compound  space group  system  theory  remark  result
K3NaTe2O6  P-3  -  MACE-MPA-0 (machine-learned potential)  -  volume 19.2 Å³/atom
ilmenite sodium metaniobate(10-11) slab  -  17.9 Å film  WC  doubtful: it includes the strain energy of another functional's geometry  surface energy 0.71 J/m2
Ga2InCu3S3Se3  #157  -  PW91  -  density of states within about 0.4 eV of the Fermi level 0.251 states/eV per atom
trizirconium tetranitride (Zr3N4)  #141  neutral V_N defect, 28-atom cell, N-rich  DFT (LDA)  doubtful: it includes the strain energy of another functional's geometry  defect formation energy 3.75 eV